trigonal Ge3Sn3S4Se2 (P3m1) / PET-OMat-S (machine-learned potential) / energy of formation -0.31 eV per atom
orthorhombic PbGa2ZnN4 (Pmm2) / optPBE-vdW / energy of formation -0.02 eV per atom
Cd2HgSeTeS (C2) / SevenNet-0+D3(BJ) (machine-learned potential) / energy of formation -0.40 eV per atom
tetragonal Mg2Be2STe3 (P-4m2) / vdW-DF3-opt1 / energy of formation -0.70 eV per atom
cubic SnAgLu2 (Fm-3m) / GGA-PBEsol / energy of formation -0.47 eV per atom
SrFeCoSi2 (I-4m2) / GGA-PBEsol / energy of formation -0.52 eV per atom
monoclinic Cd2As2O7 (C2/c) / MACE-MPA-0 (machine-learned potential) / energy of formation -1.40 eV per atom
orthorhombic Ga2ScN3 (Imm2) / vdW-DF (remark: doubtful: it includes the strain energy of another functional's geometry) / energy of formation -0.95 eV per atom
Rb3KBr4F4 (Amm2) / r²SCAN / energy of formation -2.02 eV per atom
Sb2Te3 (Fdd2) / GGA-PBEsol (remark: doubtful: it relaxed to a cell whose proportions differ from the given one's by over 8%) / energy of formation -0.04 eV per atom [expt.: Sb2Te3 (R-3m): formation enthalpy -14 kcal/mol (reduced to 298 K from high-temperature data, EMF)]
orthorhombic Sn4N4At3Br (Fmm2) / r2SCAN+SOC (remark: doubtful: it includes the strain energy of another functional's geometry) / energy of formation 0.05 eV per atom
Li2PbSe2 (P-3m1) / LDA (remark: doubtful: it includes the strain energy of another functional's geometry) / energy of formation -0.95 eV per atom
Cd6SeSTe4 (C2) / optPBE-vdW / energy of formation -0.41 eV per atom
trigonal ZnBaPH (P3m1) / LDA (remark: doubtful: it includes the strain energy of another functional's geometry) / energy of formation -0.77 eV per atom
Mn2FeIn (P4/mmm) / WC (remark: doubtful: it includes the strain energy of another functional's geometry) / energy of formation 0.32 eV per atom
In2Ga3As5 (I-4m2) / BEEF-vdW / energy of formation -0.28 eV per atom
InLa2 (I4/mmm) / HSE (remark: doubtful: it includes the strain energy of another functional's geometry) / energy of formation -0.38 eV per atom
WMoN (C2/m) / GGA-PBEsol / energy of formation -0.31 eV per atom
cubic Pd3NiSi8 (Pm-3m) / MS-B86bl / energy of formation -0.20 eV per atom
orthorhombic BaSeI (Immm) / SevenNet-0 (machine-learned potential) / energy of formation -1.71 eV per atom
trigonal Pt2TiS2Se4 (P3m1) / optB88-vdW (remark: doubtful: it includes the strain energy of another functional's geometry) / energy of formation -0.68 eV per atom
monoclinic Sn2Au2Ba (P2_1/m) / LDA (remark: doubtful: it includes the strain energy of another functional's geometry) / energy of formation -0.64 eV per atom
hexagonal Hf3CN2 (P-62m) / WC (remark: doubtful: it includes the strain energy of another functional's geometry) / energy of formation -1.09 eV per atom
triclinic OsSi4As4 (P1) / r2SCAN+SOC (remark: doubtful: it includes the strain energy of another functional's geometry) / energy of formation -0.20 eV per atom
rhombohedral NbTaK2O6 (R3m) / r²SCAN / energy of formation -2.89 eV per atom
tetragonal SnCdN2 (I-42d) / r²SCAN / energy of formation 0.12 eV per atom
monoclinic Sn6S3Te2Se (Cm) / BLYP (remark: doubtful: it relaxed to a cell whose proportions differ from the given one's by over 8%) / energy of formation -0.35 eV per atom
Mo10AlSn (C2/m) / r2SCAN+D3(BJ)-ATM / energy of formation 0.07 eV per atom
tetragonal BaSe3 (P-42_1m) / PET-OMat-S+D3(BJ) (machine-learned potential) / energy of formation -1.07 eV per atom
trigonal Sc3Cu3SeS5 (P31m) / SOGGA (remark: doubtful: it relaxed to a cell whose proportions differ from the given one's by over 8%) / energy of formation -1.08 eV per atom
CaPtGeH (P4/nmm) / BEEF-vdW / energy of formation -0.63 eV per atom
rhombohedral Hg4SSe2Te (R3m) / GGA-PBEsol / energy of formation -0.17 eV per atom